First-principles data

[r²SCAN] La5PtCu2 (I4/mcm): PDOS(EF) of lanthanum 5d orbitals per eV per atom of La = 0.90, PDOS(EF) of lanthanum 4f orbitals per eV per atom of La = 0.093, PDOS(EF) of platinum 5d orbitals per eV per atom of Pt = 0.13, PDOS(EF) of copper 3d orbitals per eV per atom of Cu = 0.083
[r²SCAN] Ca2Pd3PtAl4 (P-4m2, No. 115): PDOS(EF) of calcium 3d orbitals per eV per atom of Ca = 0.39, PDOS(EF) of palladium 4d orbitals per eV per atom of Pd = 0.22, PDOS(EF) of platinum 5d orbitals per eV per atom of Pt = 0.31, PDOS(EF) of aluminum 3p orbitals per eV per atom of Al = 0.53
[r²SCAN] YSc3Se4 (Cmmm, No. 65): PDOS(EF) of yttrium 4d orbitals per eV per atom of Y = 0.66, PDOS(EF) of scandium 3d orbitals per eV per atom of Sc = 1.12, PDOS(EF) of selenium 4p orbitals per eV per atom of Se = 0.069
[r²SCAN] LaYbOs2Si2 (P4mm, No. 99): PDOS(EF) of lanthanum 5d orbitals per eV per atom of La = 0.88, PDOS(EF) of lanthanum 4f orbitals per eV per atom of La = 0.096, PDOS(EF) of ytterbium 5d orbitals per eV per atom of Yb = 0.76, PDOS(EF) of ytterbium 4f orbitals per eV per atom of Yb = 0.87, PDOS(EF) of osmium 5d orbitals per eV per atom of Os = 0.51, PDOS(EF) of silicon 3p orbitals per eV per atom of Si = 0.23
[r²SCAN] LaZrPd2 (P4/mmm, No. 123): PDOS(EF) of lanthanum 5d orbitals per eV per atom of La = 1.23, PDOS(EF) of lanthanum 4f orbitals per eV per atom of La = 0.12, PDOS(EF) of zirconium 4d orbitals per eV per atom of Zr = 1.00, PDOS(EF) of palladium 4d orbitals per eV per atom of Pd = 0.19
[r²SCAN] ScZrFeCo (P4mm, No. 99): PDOS(EF) of scandium 3d orbitals per eV per atom of Sc = 0.27, PDOS(EF) of zirconium 4d orbitals per eV per atom of Zr = 0.24, PDOS(EF) of iron 3d orbitals per eV per atom of Fe = 0.61, PDOS(EF) of cobalt 3d orbitals per eV per atom of Co = 0.12
[r2SCAN+rVV10] Y2Au2Bi (P4/mbm, No. 127): PDOS(EF) of yttrium 4d orbitals per eV per atom of Y = 0.54, PDOS(EF) of gold 5d orbitals per eV per atom of Au = 0.042, PDOS(EF) of bismuth 6s orbitals per eV per atom of Bi = 0.053, PDOS(EF) of bismuth 6p orbitals per eV per atom of Bi = 0.46
[r2SCAN+rVV10] Na2In2As3 (C2/m, No. 12): PDOS(EF) of indium 5s orbitals per eV per atom of In = 0.058, PDOS(EF) of indium 5p orbitals per eV per atom of In = 0.036, PDOS(EF) of arsenic 4s orbitals per eV per atom of As = 0.010, PDOS(EF) of arsenic 4p orbitals per eV per atom of As = 0.21
[r²SCAN] VRh2Cu (Pmmn, No. 59): PDOS(EF) of vanadium 3d orbitals per eV per atom of V = 0.86, PDOS(EF) of rhodium 4d orbitals per eV per atom of Rh = 0.47, PDOS(EF) of copper 3d orbitals per eV per atom of Cu = 0.10
[r²SCAN] TiAs2 (Pnnm): PDOS(EF) of titanium 3d orbitals per eV per atom of Ti = 0.30, PDOS(EF) of arsenic 4s orbitals per eV per atom of As = 0.012, PDOS(EF) of arsenic 4p orbitals per eV per atom of As = 0.099
[r²SCAN] Cu3Au2 (Immm, No. 71): PDOS(EF) of copper 3d orbitals per eV per atom of Cu = 0.097, PDOS(EF) of gold 5d orbitals per eV per atom of Au = 0.080
[r²SCAN] Sr8Rh3RuO16 (I-4, No. 82): PDOS(EF) of strontium 4d orbitals per eV per atom of Sr = 0.025, PDOS(EF) of rhodium 4d orbitals per eV per atom of Rh = 1.26, PDOS(EF) of ruthenium 4d orbitals per eV per atom of Ru = 0.20, PDOS(EF) of oxygen 2p orbitals per eV per atom of O = 0.17
[r²SCAN] Ba2Pd3In5 (Ibam, No. 72): PDOS(EF) of barium 5d orbitals per eV per atom of Ba = 0.64, PDOS(EF) of palladium 4d orbitals per eV per atom of Pd = 0.22, PDOS(EF) of indium 5s orbitals per eV per atom of In = 0.057, PDOS(EF) of indium 5p orbitals per eV per atom of In = 0.60
[r²SCAN] La7Fe4C9 (C2/m, No. 12): PDOS(EF) of lanthanum 5d orbitals per eV per atom of La = 0.31, PDOS(EF) of lanthanum 4f orbitals per eV per atom of La = 0.041, PDOS(EF) of iron 3d orbitals per eV per atom of Fe = 0.26, PDOS(EF) of carbon 2p orbitals per eV per atom of C = 0.060
[r²SCAN] Y3CuSn3 (C2/m): PDOS(EF) of yttrium 4d orbitals per eV per atom of Y = 0.70, PDOS(EF) of copper 3d orbitals per eV per atom of Cu = 0.083, PDOS(EF) of tin 5s orbitals per eV per atom of Sn = 0.014, PDOS(EF) of tin 5p orbitals per eV per atom of Sn = 0.21
[r²SCAN] Y3MgRu2 (P4/mmm, No. 123): PDOS(EF) of yttrium 4d orbitals per eV per atom of Y = 0.55, PDOS(EF) of ruthenium 4d orbitals per eV per atom of Ru = 0.38
[r²SCAN] La2Cu2Si (Cmmm, No. 65): PDOS(EF) of lanthanum 5d orbitals per eV per atom of La = 0.81, PDOS(EF) of lanthanum 4f orbitals per eV per atom of La = 0.088, PDOS(EF) of copper 3d orbitals per eV per atom of Cu = 0.084, PDOS(EF) of silicon 3p orbitals per eV per atom of Si = 0.45
[r²SCAN] ZrPdP (Pnma): PDOS(EF) of zirconium 4d orbitals per eV per atom of Zr = 0.85, PDOS(EF) of palladium 4d orbitals per eV per atom of Pd = 0.25, PDOS(EF) of phosphorus 3p orbitals per eV per atom of P = 0.14
[r²SCAN] SrAg6Ge2 (P4/mmm, No. 123): PDOS(EF) of strontium 4d orbitals per eV per atom of Sr = 0.31, PDOS(EF) of silver 4d orbitals per eV per atom of Ag = 0.050, PDOS(EF) of germanium 4s orbitals per eV per atom of Ge = 0.069, PDOS(EF) of germanium 4p orbitals per eV per atom of Ge = 0.39
[r²SCAN] Ni5GaSb (P4/mmm, No. 123): PDOS(EF) of nickel 3d orbitals per eV per atom of Ni = 0.38, PDOS(EF) of gallium 4s orbitals per eV per atom of Ga = 0.022, PDOS(EF) of gallium 4p orbitals per eV per atom of Ga = 0.15, PDOS(EF) of antimony 5s orbitals per eV per atom of Sb = 0.013, PDOS(EF) of antimony 5p orbitals per eV per atom of Sb = 0.19
[r²SCAN] Sr2YNi9 (R-3m): PDOS(EF) of strontium 4d orbitals per eV per atom of Sr = 0.23, PDOS(EF) of yttrium 4d orbitals per eV per atom of Y = 0.25, PDOS(EF) of nickel 3d orbitals per eV per atom of Ni = 0.63
[r²SCAN] Ca2Ni3PdSb4 (P-4m2, No. 115): PDOS(EF) of calcium 3d orbitals per eV per atom of Ca = 0.28, PDOS(EF) of nickel 3d orbitals per eV per atom of Ni = 0.63, PDOS(EF) of palladium 4d orbitals per eV per atom of Pd = 0.33, PDOS(EF) of antimony 5s orbitals per eV per atom of Sb = 0.065, PDOS(EF) of antimony 5p orbitals per eV per atom of Sb = 0.41
[r²SCAN] MgTa2Co2 (P4/mbm, No. 127): PDOS(EF) of tantalum 5d orbitals per eV per atom of Ta = 0.38, PDOS(EF) of cobalt 3d orbitals per eV per atom of Co = 0.32
[r²SCAN] Pt3Bi2S2 (C2/m, No. 12): PDOS(EF) of platinum 5d orbitals per eV per atom of Pt = 0.14, PDOS(EF) of bismuth 6s orbitals per eV per atom of Bi = 0.018, PDOS(EF) of bismuth 6p orbitals per eV per atom of Bi = 0.43, PDOS(EF) of sulfur 3p orbitals per eV per atom of S = 0.097
[r²SCAN] Ca2Ir3O8 (R-3m, No. 166): PDOS(EF) of calcium 3d orbitals per eV per atom of Ca = 0.014, PDOS(EF) of iridium 5d orbitals per eV per atom of Ir = 0.58, PDOS(EF) of oxygen 2p orbitals per eV per atom of O = 0.13
[r²SCAN] Sc2W2Si2C (C2/m, No. 12): PDOS(EF) of scandium 3d orbitals per eV per atom of Sc = 0.28, PDOS(EF) of tungsten 5d orbitals per eV per atom of W = 0.34, PDOS(EF) of silicon 3p orbitals per eV per atom of Si = 0.060, PDOS(EF) of carbon 2p orbitals per eV per atom of C = 0.046
[r²SCAN] Sr2Au4InAl3 (P-4m2, No. 115): PDOS(EF) of strontium 4d orbitals per eV per atom of Sr = 0.55, PDOS(EF) of gold 5d orbitals per eV per atom of Au = 0.089, PDOS(EF) of indium 5s orbitals per eV per atom of In = 0.040, PDOS(EF) of indium 5p orbitals per eV per atom of In = 0.50, PDOS(EF) of aluminum 3p orbitals per eV per atom of Al = 0.55
[r²SCAN] Ca3ZrZn4 (P4/mmm, No. 123): PDOS(EF) of calcium 3d orbitals per eV per atom of Ca = 0.55, PDOS(EF) of zirconium 4d orbitals per eV per atom of Zr = 0.99, PDOS(EF) of zinc 3d orbitals per eV per atom of Zn = 0.007
[r²SCAN] Hf2Ni5Cu2 (C2/m, No. 12): PDOS(EF) of hafnium 5d orbitals per eV per atom of Hf = 0.60, PDOS(EF) of nickel 3d orbitals per eV per atom of Ni = 0.47, PDOS(EF) of copper 3d orbitals per eV per atom of Cu = 0.17
[r²SCAN] Gd3Rh2Cd3 (P-62m): PDOS(EF) of gadolinium 5d orbitals per eV per atom of Gd = 0.69, PDOS(EF) of gadolinium 4f orbitals per eV per atom of Gd = 0.025, PDOS(EF) of rhodium 4d orbitals per eV per atom of Rh = 0.28, PDOS(EF) of cadmium 4d orbitals per eV per atom of Cd = 0.008
[r²SCAN] NbNiP (Pnma, No. 62): PDOS(EF) of niobium 4d orbitals per eV per atom of Nb = 0.27, PDOS(EF) of nickel 3d orbitals per eV per atom of Ni = 0.16, PDOS(EF) of phosphorus 3p orbitals per eV per atom of P = 0.047
[r²SCAN] LaPt2Zn5 (Immm, No. 71): PDOS(EF) of lanthanum 5d orbitals per eV per atom of La = 0.77, PDOS(EF) of lanthanum 4f orbitals per eV per atom of La = 0.11, PDOS(EF) of platinum 5d orbitals per eV per atom of Pt = 0.20, PDOS(EF) of zinc 3d orbitals per eV per atom of Zn = 0.008